{"compound": "m-ZrO2", "system": "germanium–carbon complex (Ge_Zr–C_O), charge -1, spin 1/2, on the O site with 4 Zr at a mean 2.21 Å, about C1 symmetry, nucleus: Zr with 6 O at 2.05 to 2.30 Å and 1 C at 2.37 Å, 2.37 Å from the atom with the most spin", "method": "PBEsol on HSE06 geometries", "remark": "this charge is never the stable one; the isotropic part lacks core polarization", "⁹¹Zr dipolar hyperfine term T (A∥ = a_iso + 2T) [MHz]": -12.2}
{"compound": "rearranged amorphous Si3N4 with F and NH", "system": "one impact of a neutral 25 eV H atom, at normal incidence onto a 0 K slab, aimed 0.1 Å from the highest Si, flight line 0.69 Å from F (0.6 Å above the top) and 0.10 Å from Si (0.8 Å below the top), depth below the top host atom, heights above it negative", "method": "r2SCAN molecular dynamics", "remark": "one trajectory, not a mean; a learned potential made the glass", "instantaneous slab kinetic energy (t = 6.1 fs) [eV]": 0.78, "instantaneous slab kinetic energy (t = 7.1 fs) [eV]": 1.11, "instantaneous slab kinetic energy (t = 9.1 fs) [eV]": 1.05, "instantaneous slab kinetic energy (t = 11.8 fs) [eV]": 1.40, "instantaneous slab kinetic energy (t = 14.9 fs) [eV]": 2.34, "instantaneous slab kinetic energy (t = 16.9 fs) [eV]": 1.88}
{"compound": "added In atom in a-HfO2", "system": "charge state +3, averaged over cells", "method": "PBEsol on r2SCAN geometries", "remark": "not checked against measurements; a learned potential made the glass; a lower path may be missing", "barrier to diffuse 10 Å from its lowest-energy site [eV]": 3.40}
{"compound": "cuprite Cu2O", "system": "hydrogen–nitrogen complex (H_i–N_O), charge 0, Cs symmetry, local vibrational mode: the 5th highest of 5, in a phonon gap", "method": "r2SCAN meta-GGA", "remark": "the structure may be metastable in r2SCAN", "proportion of the vibrational mode's kinetic energy localised on the nitrogen of the defect": 0.66, "kinetic energy distribution (KED) fraction for one copper atom 1.86 Å from the defect's nitrogen": 0.10, "mode KE fraction on one nearby O": 0.07, "proportion of the vibrational mode's kinetic energy localised on the hydrogen of the defect": 0.06, "angle of the mode eigenvector to a ⟨100⟩ axis at the defect's nitrogen atom [degrees]": 25}